Simulation summary

Compound  System  Method  Remark  Result
bare TiN(100)  reaction Mo(CO)6 → Mo(CO)5* + CO* at a full inhibitor layer of methanethiol (bound by MeSH → CH3S* + ½ H2; 6.2 per nm²), less one molecule per cell,, 1.78 nm² cell  r²SCAN+rVV10  -  reacting Mo-C distance at the transition state 2.63 Å; reacting Mo-Ti distance at the transition state 4.79 Å; reacting C-Ti distance at the transition state 2.72 Å
pristine W(110)  reaction Mo(CO)6 → Mo(CO)5* + CO* at a full inhibitor layer of (dimethylamino)dimethyl(octyl)silane (bound by SiMe2(nOct)(NMe2) → SiC11H26N* + CH3*; 1.3 per nm²), slab cell with a surface area of 1.48 nm²  r²SCAN+rVV10  the inhibitors move aside, over an unknown barrier  reacting Mo-C distance at the transition state 3.02 Å; reacting Mo-W distance at the transition state 3.01 Å; reacting C-W distance at the transition state 2.16 Å